HSE06 gives In3Al2P4Bi (space group R3m, No. 160) a computed energy gap of 0.34 eV.
r2SCAN+rVV10 predicts that Rh5Cd (space group P4/mmm, No. 123) (uniaxially strained by +1.2% along [110]) has a cell volume per atom of 14.4 Å³/atom.
PBEsol+DMFT gives NiRe2O8 (space group P-3m1) (+1% biaxial strain in the (0001) plane) a maximum dynamically screened moment of a d shell in the paramagnetic state of 1.819 Bohr magnetons and a maximum instantaneous local moment of a d shell of 1.881 Bohr magnetons.
r²SCAN gives AlTaGe (space group P4/nmm, No. 129) (fixed MgTaGe cell) a c-axis resistivity scaling figure of merit (ρ0λ) of 24.07 10⁻¹⁶ Ω m².